DFT results

r²SCAN+rVV10 gives the reaction SiH4(g) → SiH3* + H* (dissociative adsorption; SiH3 goes to the Ga adatom and H to the N rest atom) at an adatom and the nearest rest atom (bare Ga and bare N) on clean GaN(000-1)-2×2 with Ga adatoms (1.05 nm² cell) a transition-state interatomic distance of the Si–Ga bond made in the reaction of 2.86 Å, a transition-state interatomic distance of the H–N bond made in the reaction of 1.58 Å, a TS bond length of the Si–H bond that is cleaved of 1.67 Å and a lower bound on the imaginary frequency of the transition state of 752 cm⁻¹.